First-principles data

| Formula | System | Functional | Remark | Vertical charge transition level above the GaN VBM (charge -2 → -3) [eV] | Energy gained by relaxing the defect in charge state -3 from the geometry of charge state -2 [eV] | Vertical charge transition level above the GaN VBM (charge -3 → -2) [eV] | Energy gained by relaxing the defect in charge state -2 from the geometry of charge state -3 [eV] | ΔQ between the relaxed geometries of charge states -2 and -3 [amu^½ Å] |
|---|---|---|---|---|---|---|---|---|
| Ga vacancy near the interface between Al2SiO5 and GaN(0001) | 0.8 Å into the GaN from interface 1, the Ga face, (0001), of GaN against Al2SiO5, at a site bonded to 3 N + 1 O | HSE06 hybrid DFT | one site in one model; this method missed its lab check | 3.35 | 0.77 | 1.92 | 0.66 | 1.9 |
| Ga vacancy near the interface between HfO2 and GaN(0001) | 1.6 Å into the GaN from interface 2, the N face, (000-1), of GaN against HfO2, at a site bonded to 4 N | HSE06 hybrid DFT | one site in one model; a metastable level; includes a wider rearrangement of the stack; not converged with the cell's size; this method missed its lab check | 2.43 | 0.90 | 1.00 | 0.54 | 2.9 |